Simulation summary

compound & symmetry & case & functional & remark & result \\
\hline
CdTe & F-43m & In on Cd's site at the Te core of the 30° Shockley partial, Burgers vector 1/6⟨112⟩, line along ⟨110⟩, glide plane (111), lowest core structure found, one defect per 18.5 Å of line & r2SCAN meta-GGA & this method missed its lab check in Si; includes the potential of a charged line, which depends on the cell & binding energy to the dislocation (positive if they attract, charge +1) 0.49 eV \\
amorphous In-Ga-Zn oxide (In:Ga:Zn = 5:1:3) & - & O atom (bonded to 1 Ga and 3 Zn; 3.43 Å from the defect) at interstitial H (charge -1; as a hydroxyl; nearest metals Zn at 2.6 Å, In at 2.6 Å, Ga at 2.6 Å, Zn at 2.6 Å and Ga at 2.7 Å) & HSE06 on r2SCAN geometries & such values missed their lab check; a learned potential made the glass; it may ionize in a larger cell; metals trap two of the electrons, and in HSE06 such forms are almost never as stable as charge +1; includes a lasting rearrangement of the glass & quadrupole coupling C_Q of ¹⁷O 3.16 MHz \\
H-passivated Si(100)-2×1 surface made up of H–Si–Si–H dimers & - & band of the torsion of CH3 bonded to C (mixed with the skeletal bend at N bonded to two C and Hf; 2 modes per cell) at the reacting site after the step Si-H* + Hf(NEt2)4 → Si-Hf(NEt2)3* + HNEt2, 1.2 nm² per periodic cell & r2SCAN+rVV10 & the product may have lower forms; less sure, as it couples to atoms that were held & share of the named motion in the band 37 % \\
amorphous In-Zn-O with In:Zn = 1:1 & - & O atom (bonded to 3 In and 1 Zn at 1.95 to 2.22 Å), defect-free quenched configuration #7 & r2SCAN meta-GGA & such values missed their lab check; a learned potential made the glass & quadrupole coupling C_Q of ¹⁷O 3.12 MHz; field-gradient asymmetry η 0.36 \\
amorphous In-Ga-Zn oxide (In:Ga:Zn = 1:3:2) & - & O atom (bonded to 1 Ga and 2 Zn at 1.80 to 1.99 Å), defect-free, quenched sample 8 & HSE06 on r2SCAN geometries & such values missed their lab check; a learned potential made the glass & quadrupole coupling C_Q of ¹⁷O 3.86 MHz \\
amorphous In-Ga-Zn oxide (In:Ga:Zn = 3:2:1) & - & O atom (bonded to 2 In and 2 Ga; 3.54 Å from the defect) at an O vacancy holding two H (charge 0; as two H on metals; the missing O was bonded to 1 In and 2 Ga; nearest metals Ga at 2.1 Å, In at 2.1 Å, Ga at 2.4 Å, Ga at 3.2 Å and In at 3.7 Å) & r2SCAN meta-GGA & such values missed their lab check; a learned potential made the glass & quadrupole coupling C_Q of ¹⁷O 3.26 MHz; field-gradient asymmetry η 0.31 \\
W(CH3)6 at Si-terminated WSi2(112) (tetragonal polymorph) precovered by 3.2 N(CH3)2 per nm² & - & slab cell with a surface area of 1.24 nm² & rev-vdW-DF2 & - & net Bader charge on the adsorbate -0.03 e; work function change on adsorption -0.04 eV; highest harmonic wavenumber of the adsorbate 3039 cm-1 \\
one Se atom on free-standing pristine monolayer 1H-WSe2 & - & - & HSE06-D3(BJ) on r2SCAN+rVV10 geometries & barely checked against measurements & binding energy (at its deepest site, against the free atom, positive if bound) 1.41 eV \\
bilayer of MoSSe (S-Mo-Se from the bottom) on MoSSe (Se-Mo-S from the bottom) midway between AbA BcB and AbA CaC stacking & - & 8 GPa out-of-plane compression, bottom-to-top site notation, anions capitalized & r2SCAN+rVV10 & not checked against measurements & energy (enthalpy) relative to AbA BcB stacking 57.64 meV per unit cell; interlayer spacing between the facing atomic planes 2.645 Å \\
magnesium aluminium oxide spinel & - & interstitial nickel & r2SCAN with HSE06 band edges & a lower state may be missing; a charge may not be stable; a further charge may be stable & lowest stable charge -2 e \\
monoclinic hafnium dioxide & - & complex of lanthanum replacing hafnium and scandium replacing hafnium, charge -1, spin 1/2, about C1 symmetry, nucleus: Hf with 7 O at 2.05 to 2.22 Å, 3.05 Å from the atom with the most spin & DD-PBE0 on HSE06 geometries & this charge is never the stable one & net spin on the atom (in its Voronoi cell) -0.005 electrons \\
AlN (aluminium nitride) & - & complex of gallium replacing aluminum and a nitrogen self-interstitial, charge +2, spin 1/2, about C1 symmetry, nucleus: Ga with 3 N at 1.86 to 1.87 Å, part of the defect, 2.44 Å from the atom with the most spin & HSE06 hybrid DFT & the isotropic part lacks core polarization & isotropic ⁶⁹Ga hyperfine coupling a 1.18 MHz; axial ⁶⁹Ga hyperfine coupling b (A∥ = a + 2b) 0.24 MHz \\
gold interstitial in amorphous W39Si23N38 & - & starting positions at the largest voids, after relaxation, mean over sites & PBEsol on r2SCAN geometries & not checked against measurements; a learned potential made the glass; the glass settled further at some sites & solution energy (against bulk Au) 0.30 eV \\
regular Si-O bond in the interfacial region of orthorhombic Hf0.5Zr0.5O2(100) on amorphous SiO2 & - & 0.1 Å into the amorphous SiO2 from interface 2, total charge 0, reaction: among the atoms of Si-O + H2, a step that breaks Si-O and H-H and forms Zr-O, Si-H and O-H & r2SCAN+rVV10 & one path at one site in one model; a more direct path may be much lower; not checked against measurements & forward barrier 2.63 eV; reverse barrier 0.75 eV \\
4H-carborundum & - & complex of chlorine replacing carbon and magnesium replacing silicon, 4H polytype, charge 0, C1 symmetry, atom: the defect's Mg, with 3 C and 1 Cl as neighbours & r2SCAN meta-GGA & - & on-site force constant (stiffest axis, with all other atoms held) 18.2 eV/Å²; on-site force constant (middle axis, with all other atoms held) 17.4 eV/Å²; on-site force constant (softest axis, with all other atoms held) 10.9 eV/Å² \\
amorphous In-Ga-Zn-O (In:Ga:Zn = 4:1:1) & - & Ga atom (neighbours O at 1.87, 1.90, 1.92 and 2.01 Å; H at 1.78 Å; nearest metal Ga at 3.13 Å; 1.78 Å from the defect) at an O vacancy with one H 4.2 Å away (charge -1; as H on metal; the missing O was bonded to 1 In and 2 Ga; the metals nearest to the vacant site are Zn at 1.7 Å, In at 1.8 Å, In at 2.3 Å, In at 2.4 Å and Ga at 3.5 Å) & HSE06 ΔSCF on r2SCAN geometries & not checked against measurements; a learned potential made the glass; metals trap two of the electrons, and in HSE06 such forms are almost never as stable as charge +1; without the cell's charged background, about 0.2 eV higher per unit of positive charge & core-level Ga 2p binding-energy shift (relative to its element's mean in the defect-free film) -0.08 eV \\
gas-phase TS for protolytic formation of Ta(OH)2F3 from Ta(OH)F4 and H2O with release of HF & - & singlet PES & ωB97X-D3(BJ) & - & H-F distance (forming bond) 0.95 Å; H-F Mayer bond order (forming bond) 0.87 \\
surface reaction SiH3Cl* → SiH2Cl* + H* on silicon-terminated CoSi2(111) precovered with 1.8 PF3/nm² & - & slab cell with a surface area of 1.12 nm² & r2SCAN+rVV10//rev-vdW-DF2 & not checked against measurements & reaction energy (each species adsorbed separately) -1.22 eV \\
the gas-phase dissociative ionization e⁻ + Ti(NHtBu)(OMe)3 → Ti(NHtBu)(OMe)2⁺ + OCH3 + 2 e⁻ & - & - & B2GP-PLYP-D3(BJ)//ωB97X-D3(BJ) & not checked against measurements & thermochemical threshold energy at 0 K 10.23 eV \\
reaction (MeCp)* → cyclo[C(CH2)CHCHCHCH]* + H* on Rh(100) & - & - & optB88-vdW//rev-vdW-DF2 & the same calculation in rev-vdW-DF2 missed its lab check & activation barrier from the adsorbed reactant 0.41 eV \\
PtSi (platinum monosilicide) & Pnma, No. 62 & off-center O on the Si site & RPBE & not checked against measurements; a lower pair with a displaced host atom isn't counted; the crystal distorts easily, so it may depend on the cell; may depend on the cell's size; only metastable, as the same atoms are lower as a pair & formation energy relative to that of O's most stable site (extreme Pt-rich limit, where a native defect costs no energy) 1.46 eV; formation energy relative to that of O's most stable site (extreme Si-rich limit, where a native defect costs no energy) 2.61 eV; formation energy relative to that of O's most stable site (chemical potentials midway between their two extremes) 2.04 eV \\
α-cristobalite SiO2(101) with 4.9 single silanols per nm² & - & reaction O-Y(C5H5)2* + O3 → O-Y(C5H5)(C5H5O3)* (oxidant's insertion; following O-H* + YCp3 → O-Y(C5H5)2* + CpH; the grafted Y is bonded to one O and one OH of the surface), 1.63 nm² cell & HSE06-D3(BJ)//r2SCAN+rVV10 & not checked against measurements; its electronic state is in doubt & adsorption energy before reaction (negative if bound) -0.29 eV \\
amorphous In-Zn-O with In:Zn = 5:1 & - & O atom (neighbours Zn at 1.92 Å (which has 4 O), In at 2.05 Å (5 O), In at 2.12 Å (5 O); 2.47 Å from the defect) at an O vacancy (charge +2; the missing O was bonded to 3 In; nearest metals In at 2.2 Å, In at 2.4 Å, In at 2.7 Å, Zn at 2.9 Å and In at 3.4 Å) & r2SCAN meta-GGA & such values missed their lab check; a learned potential made the glass; the sign means little, as η is near 1 & quadrupole coupling C_Q of ¹⁷O 2.77 MHz; field-gradient asymmetry η 0.89 \\
Mo-site-doped 2H-MoTe2 (P63/mmc) with an atomic ratio V/(Mo + V) of 3.12% (4.1×10²⁰ cm⁻³) & - & bulk layered material, ordered neutral dopants, lattice constants fixed at pristine r2SCAN+rVV10 values, SOC neglected & r2SCAN on r2SCAN+rVV10 geometries & not checked against measurements; the sampled k-points may miss some valleys & Fermi level below the valence band edge 0.084 eV; Fermi level below the conduction band edge 0.934 eV \\